First-principles data

Compound  Symmetry  System  Theory  Remark  Result
TiSe  P63/mmc  neutral Se vacancy, 36-atom cell, Ti-rich  GGA-PBEsol  -  ΔE_f 1.69 eV
WSeS  C2/m  sheet, 1 layer  PBE+D3(BJ)  -  E_vac − E_CBM 3.52 eV
InGaSSe  R3m  sheet, 2 layers  HSE03  -  valence band maximum below the vacuum level 6.21 eV
SnTiSi₈C₁₀  Pm, #6  -  MACE-MPA-0+D3(BJ) (machine-learned potential)  -  ΔE_f -0.14 eV atom⁻¹
PtCuAl intermetallic  Ima2, #46  (010) surface, 9.8 Å thick film  RPBE  doubtful: it includes the strain energy of another functional's geometry  E_surf 1.33 J/m^2
Ga3AlPSb3  Cm  Ge substituting for Ga (next to 2 P and 2 Sb), 8.33% Ge  HSE  doubtful  total magnetic moment per cell 0.000 μ_B; largest on-site spin moment 0.000 μ_B
NbW3Se8  P-6m2  -  r2SCAN+rVV10  -  cell length a 3.339 Å; c-axis length 26.13 Å
Na₁₄Mn₂O₉ (sodium manganese oxide)  P3̄, #147  -  GGA-PBEsol  -  largest on-site spin moment 4.080 μ_B
LiSbSe₂  Cm, #8  -  PET-MAD-S 1.6 (machine-learned potential)  -  volume per atom 24.4 Å³/atom
HfSe₂ (hafnium(IV) selenide)  -  Br_{Se} center in a sheet, doped with 12.5% bromine  GGA-PBE  doubtful  WF 4.88 eV
ordered InP₀.₂₅As₀.₂₅Sb₀.₅  R3m, #160  Si_{In} center (next to 3 P and 1 Sb), doped with 25% silicon and biaxially strained by -0.5% in the (0001) plane  r²SCAN  doubtful  DOS near E_F (about ±0.4 eV) 0.181 states/eV per atom
WTiRu₂O₈ (tungsten titanium ruthenium oxide)  Cmm2, #35  F_{O} center (site 1 of 4), doped with 12.5% fluorine  LDA  doubtful: the average over energy may be far from the value at the Fermi level itself, and can even change the other way  DOS near E_F (about ±0.4 eV) 0.331 states/eV per atom
HfTa₂C₃ (hafnium tantalum carbide)  Immm, #71  V_{Hf}⁰ center, 30-atom cell, μ_i = μ_i(pure element)  PET-MAD-S 1.6 (machine-learned potential)  -  ΔE_f 5.59 eV
Ag₂ReTcO₈ (silver rhenium technetium oxide)  I4̄, #82  -  MACE-MPA-0 (machine-learned potential)  -  transverse acoustic velocity v_T in polycrystalline form 1.160 km s⁻¹; θ_D from elastic constants 157.0 K
Sc2SeTe2  -  neutral Se vacancy in a sheet, 35-atom cell  HSE03  doubtful  valence band maximum below the vacuum level 4.55 eV
Ge2Bi3SbTe8  Pm  sheet, 1 layer  rev-vdW-DF2  -  valence band maximum below the vacuum level 5.27 eV
rock-salt SrTe  Fm-3m  (110) surface, 4.7 Å film  PET-OMat-S (machine-learned potential)  -  E_surf 0.45 J/m^2
bcc Fe  Im-3m  neutral N interstitial, 32-atom cell, from the pure elements  MACE-MPA-0 (machine-learned potential)  -  ΔE_f 0.13 eV
Zr₃C₂N  P6₃22, #182  -  GGA-PBEsol  -  calculated density 6.950 g/cc; mean NN distance 2.311 Å; cell length a 5.617 Å; c-axis length 5.451 Å; mean separation ⟨d⟩ between nitrogen and its 6 closest neighbors 2.305 Å; mean separation ⟨d⟩ between carbon and its 6 closest neighbors 2.321 Å
Si₇C₃Ge₄  Imm2, #44  -  PET-OMAD-S (machine-learned potential)  -  ΔE_f 0.23 eV atom⁻¹
IrCo intermetallic  C2/m, #12  -  MACE-MPA-0 (machine-learned potential)  -  arithmetic mean of the Voigt and Reuss shear moduli 156.2 GPa; polycrystalline Young's modulus (Hill) 392.6 GPa; ν_VRH 0.257; v_L (polycrystal) 5.439 km s⁻¹; transverse acoustic velocity v_T in polycrystalline form 3.109 km s⁻¹; θ_D from elastic constants 438.4 K
ordered Sn₀.₁₂₅Ge₀.₆₂₅Si₀.₂₅  P3m1, #156  V_{Ge}⁰ center (site 4 of 5), 32-atom cell, μ_i = μ_i(pure element)  GGA-PBEsol  doubtful: it includes the strain energy of another functional's geometry  ΔE_f 2.42 eV
Al2GaNP2  P3m1  (11-20) surface, 7.3 Å film  MS2  -  valence band maximum below the vacuum level 5.86 eV
ordered Hf₀.₂₅Ti₀.₇₅O₂  P3m1, #156  -  GGA-PBEsol  -  volume per atom 25.7 Å³/atom